Simulation summary

Crystal & Space group & System & Functional & Remark & Result \\
\hline
YNaO2 & C2/m & - & DFT (PBEsol) & doubtful: it relaxed to a cell whose proportions differ from the given one's by over 8% & static εr 14.5 \\
Sc3SnO & Pm-3m & at the lattice parameters of La3SnO & HLE17 & - & near-Fermi-level density of states (DOS, window half-width ≈ 0.2 eV) 1.982 states/eV per atom \\
CuCdAlS3 & Cm & - & r2SCAN meta-GGA & without LO-TO splitting & highest-frequency Γ mode without LO–TO splitting 469 1/cm \\
L12 Pt3Cd & - & at the lattice parameters of Pt3Ag & DFT (PBEsol) & - & near-Fermi-level density of states (DOS, window half-width ≈ 0.2 eV) 0.940 states/eV per atom \\
Al2GaAs3 & R3 & - & TPSS & - & volume per atom 23.3 Å^3/atom \\
K2InBiCl6 & R3 & strained +2.25% in shear between [11-20] and [0001] & PET-MAD-S 1.6 (machine-learned potential) & - & energy difference ΔE with respect to the unstrained lattice 0.473 meV per atom; τ_shear 0.186 GPa \\
ordered Ga0.8Al0.2P0.8As0.2 & Imm2 & - & WC & - & directionally averaged hole effective mass (harmonic mean) 0.222 m₀ \\
CaYRu2Si2 & P4mm & - & HSE06 hybrid DFT & - & enthalpy of formation -0.86 eV per atom \\
Cs2NaInCl6 & Fm-3m & on the lattice of Cs2AgInCl6 & PET-OMAD-S (machine-learned potential) & - & lowest Γ-point phonon frequency excluding acoustic modes (imaginary reported as negative) 23.19 1/cm \\
ordered Cs0.75K0.25AgO & P1 & - & r2SCAN meta-GGA & doubtful & directionally averaged hole effective mass (harmonic mean) 0.866 m₀ \\
RbTl2NbSe4 & I-42m & at 1 GPa & r2SCANh & - & calculated Eg^dir 2.717 eV \\
Ti5Pd & Cmmm & uniaxial [100] strain of +1% & MACE-MPA-0 (machine-learned potential) & - & volume per atom 16.5 Å^3/atom \\